| Compound | Symmetry | System | Functional | Remark | Result |
|---|---|---|---|---|---|
| ScGa$_{3}$S$_{6}$ | R-3, rhombohedral | - | r2SCAN | - | atomic volume 19.4 Å^3/atom |
| Ba$_{2}$IrO$_{4}$ | I4/mmm, tetragonal | - | r2SCAN | the magnetic order is undecided | magnetization M 0.12 μ_B/atom |
| (001)-oriented CsNaTe surface | P4/nmm, tetragonal | - | r2SCAN+rVV10 | - | surface energy 0.18 J/m² |
| chalcopyrite copper gallium diselenide | - | - | r2SCAN+rVV10 | - | electron effective mass for density of states calculations 0.08 m₀; m*$_{DOS}$,h 0.72 m₀; minimum CB to CB+1 separation ΔE$_{min}$ around the CBM 1.40 eV; effective electron mass m$_{n}$* in the direction of lowest mass 0.09 m₀; electron effective mass in the heaviest direction 0.09 m₀; magnitude of the exchange splitting of the conduction band edge 0.00 eV |
| ZnMoN2 | P63mc | - | r2SCAN+rVV10 | - | shear modulus G 125 GPa; tensile modulus 323 GPa |
| Ba$_{2}$F$_{5}$ | R-3m, rhombohedral | - | r2SCAN+rVV10 | - | atomic volume 17.7 Å^3/atom |
| Li$_{24}$RuNb$_{7}$O$_{32}$ | R3m, rhombohedral | - | PBE0 | - | theoretical density 4.04 g/cm3; energy above the lowest-energy combination of other phases 2 meV atom⁻¹ |
| LaBi$_{3}$Fe$_{4}$O$_{12}$ | Pm, monoclinic | - | r2SCAN+U | - | formation energy per atom -1.84 eV/atom |
| (130)-oriented NiCuAl surface | Cmcm, orthorhombic | spin-restricted | RPBE | - | surface energy 1.56 J/m² |
| ErNbSi | P4/nmm, tetragonal | - | r2SCAN | - | formation energy E$_{f}$ of the most favorable swap defect between two different elements 2.30 eV |
| MgHg$_{2}$CdS$_{4}$ | I-42m, tetragonal | - | HSE06 with spin-orbit coupling | - | calculated electronic band gap 1.72 eV |
| β-Ge3N4 | P63/m | (11-20) surface | r2SCAN | - | surface energy 1.62 J/m² |